Simulation summary

a-InGaZnO$_4$ (cooling rate 3 K/ps), Zn atom (bonded to 4 O at 1.87 to 2.09 Å), quenched structure 8, no defects / LAK on r2SCAN geometries (remark: such values missed their lab check; a learned potential made the glass) / quadrupole coupling C_Q of ⁶⁷Zn: 23.1 MHz